Crystal  Symmetry  Functional  Result
Nb12TlInSi4C6  P-6  r2SCAN  crystal density 7.65 g/cm^3; signed distance to the hull of all other phases (positive above) 123 meV/atom; E_coh per atom 6.61 eV per atom; N(EF) 0.40 per eV per atom
delafossite PdCrO2  -  r2SCAN  crystal density 7.08 g/cm^3; signed distance to the hull of all other phases (positive above) -24 meV/atom; E_coh per atom 5.01 eV per atom; N(EF) 0.13 per eV per atom
orthorhombic CrZr2O4(AsO4)2  Pbcn  r2SCAN  crystal density 3.41 g/cm^3; signed distance to the hull of all other phases (positive above) -11 meV/atom; E_coh per atom 5.51 eV per atom
monoclinic CsCa3Pt  P21/c  r2SCAN  crystal density 3.06 g/cm^3; signed distance to the hull of all other phases (positive above) 83 meV/atom; E_coh per atom 2.96 eV per atom; N(EF) 0.64 per eV per atom